First-principles data

crystal	space group	system	theory	remark	isotropic ⁸⁹Y hyperfine coupling a [MHz]	axial ⁸⁹Y hyperfine coupling b (A∥ = a + 2b) [MHz]
cubic Y2O3	Ia-3	N on O's site, charge +3, spin 1, about C1 symmetry, nucleus: Y with 6 O at 2.13 to 2.63 Å, 3.39 Å from the atom with the most spin	PBEsol on HSE06 geometries	this charge is never the stable one; the isotropic part lacks core polarization	-2.63	-0.64